Simulation summary

Zr diffusion along the coincidence interface of Cu(111) with Ta-terminated WC-type TaN(0001) (matched at 4:3 surface cells, rotated by 30°, TaN strained by -0.6% and -0.6%) was studied in DFT (r2SCAN) (remark: this method missed its lab check; an idealized interface), where its activation energy including any defect formation (along [-101]) equals 0.87 eV, its activation energy including any defect formation (along [1-21]) equals 0.87 eV, its activation energy in the easiest direction minus the bulk's equals -0.69 eV and its activation energy in the easiest direction minus the bulk's, plus the segregation energy equals -0.95 eV. Within r2SCAN molecular dynamics, the recoil ejection of SiF3 from the surface of Si(110):H (1 H per top Si) + 2.4 HF/nm² (single trajectory, recoil energy 5.433 eV, whole SiF$_3$ group kicked along the outward surface normal, 1 Si–Si bond to the surface, group's Si atom 0.95 Å below the topmost atom, 1.25 nm² cell, 0 K) is found to have a gain in potential energy (at 14.8 fs) of 0.62 eV, a gain in potential energy (at 31.3 fs) of 1.49 eV, a gain in potential energy (at 50.8 fs) of 2.38 eV, a gain in potential energy (at 73.3 fs) of 3.25 eV and a gain in potential energy (at 101.8 fs) of 4.12 eV. An O atom (bonded to 1 In and 3 Zn; 3.81 Å from the defect) at interstitial H (charge +1; as a hydroxyl; nearest metals In at 2.6 Å, Zn at 2.7 Å, In at 2.7 Å, Ga at 2.7 Å and In at 3.0 Å) in amorphous In-Ga-Zn oxide (In:Ga:Zn = 2:1:2) was studied in DFT (r2SCAN) (remark: not checked against measurements; a learned potential made the glass; without the cell's charged background, about 0.2 eV higher per unit of positive charge; with the core hole its sign may differ), where its initial-state O 1s binding-energy shift (relative to its element's mean in the defect-free film) equals -0.22 eV and its initial-state O 1s binding-energy shift (relative to the same atom without the defect) equals 0.21 eV. Within hybrid DFT (HSE06), the (Hf$_\text{Al}$ + Ca$_\text{Al}$) complex in α-alumina (R$\bar{3}$c) (charge +2, spin 1, about C1 symmetry, nucleus: O with 3 Al at 1.87 to 1.94 Å, 1 O at 2.13 Å and 1 Ca at 2.14 Å, 5.83 Å from the atom with the most spin) is found to have a net p spin on the atom (in its PAW sphere) of 0.379 electrons.